Simulation summary

Formula; Symmetry; Theory; Result
Lu5In3; P63/mcm, no. 193; r²SCAN; "plasma frequency ωp 2.04 eV; Fermi-surface rms average of vF 1.99 ×10⁵ m/s; electrical resistivity times electron MFP 26.3 ×10⁻¹⁶ Ω m²; smallest principal plasma frequency 2.02 eV; ħω_p (max) 2.09 eV; product of bulk resistivity and mean free path (ρ0λ) along the optimal axis 23.9 ×10⁻¹⁶ Ω m²"
CsKMgF4; I4mm, no. 107; r²SCAN; mean atomic volume 17 Å3/atom
FeSb3(PO4)6; R3, no. 146; r2SCAN+U; "pressure derivative of the band gap 16.9 meV/GPa; computed band gap volume deformation potential -1.20 eV; computed volume deformation potential of the minimum direct band gap -3.09 eV; d ln μ/d ln V of the magnetic moment μ 0.01; bulk modulus B 70.8 GPa"
MnAmO3; Pnma; r2SCAN+U; mean atomic volume 12 Å3/atom
K3Cm(AsO4)2; P21/m, no. 11; r²SCAN; enthalpy of formation -2.2 eV atom⁻¹
Ca6Ni5O15; P21, no. 4; r2SCAN+U; "C44 46.2 GPa; C55 84.5 GPa; C66 61.0 GPa; C15 -12.3 GPa; C25 -0.2 GPa; C35 -26.9 GPa"
CaIr3Ge7; R-3c, no. 167; r²SCAN; "450 nm reflectance 47 %; 550 nm reflectance 48 %; 633 nm reflectance 48 %; 650 nm reflectance 48 %"
Ca8Pt2Sb; C2/m, no. 12; r²SCAN; "Ca 3d contribution to N(EF) in states per eV per Ca atom 0.42; Pt 5d contribution to N(EF) in states per eV per Pt atom 0.083; Sb 5s contribution to N(EF) in states per eV per Sb atom 0.018; Sb 5p contribution to N(EF) in states per eV per Sb atom 0.16"
Ni2PtAl3; P-3m1, no. 164; r²SCAN; "plasma frequency ωp 6.58 eV; Fermi-surface rms average of vF 7.44 ×10⁵ m/s; electrical resistivity times electron MFP 8.74 ×10⁻¹⁶ Ω m²; smallest principal plasma frequency 6.40 eV; ħω_p (max) 6.66 eV; product of bulk resistivity and mean free path (ρ0λ) along the optimal axis 8.56 ×10⁻¹⁶ Ω m²"
TiNbTe4; P2/m; r2SCAN+rVV10; "ε2 at 3 eV excluding the intraband (Drude) term 9.0; ε2 at 5 eV excluding the intraband (Drude) term 7.5"
C4H4Li2O6; Cc, no. 9; r2SCAN + SOC; "SOC-induced valence-band spin splitting 2 meV; magnitude of the conduction-band spin splitting 0.00 meV"
Y2FeCo3Si4; P-4m2, no. 115; r²SCAN; "⟨V_Bader⟩(Y) 14.1 Å³; ⟨V_Bader⟩(Fe) 13.6 Å³; ⟨V_Bader⟩(Co) 14.0 Å³; ⟨V_Bader⟩(Si) 15.3 Å³"
Y2AgZn4Al3; P-4m2; r²SCAN; "dNN(Zn–Al) 2.41 angstrom; dNN(Ag–Zn) 2.57 angstrom; dNN(Y–Al) 3.17 angstrom"
Mg2Ir2Ga; Immm, no. 71; r²SCAN; "absorption cross section per unit volume of a small sphere in water from 400 to 700 nm 20 μm²/μm³; absorption cross section per unit volume of a small sphere in water from 700 to 1350 nm 4.7 μm²/μm³"
Ba2SrNp3N8; R3m, no. 160; HSE06; computed bandgap 1.8 eV
Sr3ReO6; P21/c, no. 14; r²SCAN; "Sr 4d contribution to N(EF) in states per eV per Sr atom 0.020; Re 5d contribution to N(EF) in states per eV per Re atom 0.49; O 2p contribution to N(EF) in states per eV per O atom 0.053"
NbV2Ga; P4/mmm, no. 123; r²SCAN; "ε2 at 0.5 eV excluding the intraband (Drude) term 32; ε2 at 0.75 eV excluding the intraband (Drude) term 27; ε2 at 1 eV excluding the intraband (Drude) term 37; ε2 at 1.25 eV excluding the intraband (Drude) term 37; ε2 at 1.5 eV excluding the intraband (Drude) term 40; ε2 at 2 eV excluding the intraband (Drude) term 29"
Y5In2Ge2; Cmce, no. 64; r²SCAN; "ε2 at 3 eV excluding the intraband (Drude) term 11; ε2 at 5 eV excluding the intraband (Drude) term 7.7"
NaBa3Sm3Si6O20; Ama2, no. 40; r²SCAN; "⟨V_Bader⟩(Na) 9.7 Å³; ⟨V_Bader⟩(Ba) 24.9 Å³; ⟨V_Bader⟩(Sm) 15.3 Å³; ⟨V_Bader⟩(Si) 2.8 Å³; ⟨V_Bader⟩(O) 16.9 Å³"
avogadrite (KBF4); Pnma; r²SCAN; "dNN(B–F) 1.39 angstrom; dNN(K–F) 2.72 angstrom"
GdRhIn2; Cmcm; r²SCAN; enthalpy of formation -0.7 eV atom⁻¹
Ca3Pd2Ag; Cmmm, no. 65; r²SCAN; "L* value 87; CIELAB a* 1; b* coordinate in CIELAB colour space 16; chroma C* 16"
UHBrCl; R3m, no. 160; r2SCAN+rVV10; "dNN(U–H) 2.28 angstrom; dNN(U–Cl) 2.88 angstrom; dNN(H–Br) 3.00 angstrom"
Ba2RhZn; P21/m; r²SCAN; "450 nm reflectance 55 %; 550 nm reflectance 48 %; 633 nm reflectance 46 %; 650 nm reflectance 46 %"
LaNiCuGa2; P4/nmm; r²SCAN; "occupation n_5d per La atom 2.2; La 5d-band center vs. EF (occupied states) -2.46 eV; occupation n_4f per La atom 0.2; La 4f-band center vs. EF (occupied states) -1.65 eV; occupation n_3d per Ni atom 8.8; Ni 3d-band center vs. EF (occupied states) -1.75 eV"
Ca3Bi5; I-4m2; r2SCAN+rVV10; DOS(EF) 0.43 per eV per atom
Ni2RuInB; P4/mmm, no. 123; r²SCAN; "Ni 3d contribution to N(EF) in states per eV per Ni atom 0.27; Ru 4d contribution to N(EF) in states per eV per Ru atom 0.36; In 5s contribution to N(EF) in states per eV per In atom 0.002; In 5p contribution to N(EF) in states per eV per In atom 0.049; B 2p contribution to N(EF) in states per eV per B atom 0.041"
RhZrTe2; P21/c, no. 14; r2SCAN+rVV10; "occupation n_4d per Rh atom 8.3; Rh 4d-band center vs. EF (occupied states) -2.68 eV; occupation n_4d per Zr atom 3.0; Zr 4d-band center vs. EF (occupied states) -2.50 eV; occupation n_5s per Te atom 1.8; Te 5s-band center vs. EF (occupied states) -11.44 eV"
Li2AgBiF6; R3; r²SCAN; computed bandgap 4.0 eV
RhPdCuAl; F-43m, no. 216; r²SCAN; "⟨q_Bader⟩(Rh) -1.15 e; ⟨q_Bader⟩(Pd) -0.98 e; ⟨q_Bader⟩(Cu) 0.19 e; ⟨q_Bader⟩(Al) 1.94 e"
MnScInF6; P312, no. 149; r2SCAN+U; ΘCW 0.35 K
WMoBeB; Amm2; r²SCAN; enthalpy of formation -0.4 eV atom⁻¹